{"formula": "O3SnZr", "sg": "P4mm", "xc": "DFT (LDA)", "hole conductivity effective mass (directional harmonic mean) [mₑ]": 0.530}
{"formula": "CdZrSi2O7", "sg": "C2", "case": "-3% uniaxial strain along [100]", "xc": "BEEF-vdW", "remark": "doubtful", "hole conductivity effective mass (directional harmonic mean) [mₑ]": 2.140}
{"formula": "ordered SrCd0.5Zn0.5OSe", "sg": "P3m1", "xc": "vdW-DF-cx", "hole conductivity effective mass (directional harmonic mean) [mₑ]": 0.415}
{"formula": "BaCa5O6", "sg": "C2/m", "case": "on the lattice of BaSr5O6", "xc": "DFT (r2SCAN)", "remark": "doubtful", "hole conductivity effective mass (directional harmonic mean) [mₑ]": 1.000}
{"formula": "M-type lutetium orthotantalate", "sg": "C2/c", "case": "+0.5% biaxial strain in the (001) plane", "xc": "SOGGA11", "hole conductivity effective mass (directional harmonic mean) [mₑ]": 2.032}
{"formula": "Cd4PbSe5", "sg": "Imm2", "case": "-4.5% uniaxial strain along [001], other dimensions held", "xc": "TM", "remark": "doubtful", "hole conductivity effective mass (directional harmonic mean) [mₑ]": 3.951}
{"formula": "I2Li5N", "sg": "Immm", "xc": "PBEsol+D3(BJ)", "remark": "doubtful", "hole conductivity effective mass (directional harmonic mean) [mₑ]": 2.518}
{"formula": "C3H9ClSn", "sg": "P2_1/m", "xc": "HSE06+D3", "remark": "doubtful", "hole conductivity effective mass (directional harmonic mean) [mₑ]": 3.512}
{"formula": "ilmenite-type lithium metaniobate", "case": "+2.25% uniaxial strain along [1-100], other dimensions held", "xc": "DFT (r2SCAN)", "remark": "doubtful", "hole conductivity effective mass (directional harmonic mean) [mₑ]": 1.808}
{"formula": "Al2Ge2O7", "sg": "C2/m", "case": "at 9 GPa", "xc": "DFT (LDA)", "remark": "doubtful", "hole conductivity effective mass (directional harmonic mean) [mₑ]": 1.849}
{"formula": "Ca2MoN4Sr", "sg": "Pmn2_1", "case": "at 2 GPa", "xc": "N12", "remark": "doubtful", "hole conductivity effective mass (directional harmonic mean) [mₑ]": 1.683}
{"formula": "CH2ClI", "sg": "Pna2_1", "case": "-1% biaxial strain in the (001) plane", "xc": "DFT (r2SCAN)", "hole conductivity effective mass (directional harmonic mean) [mₑ]": 2.599}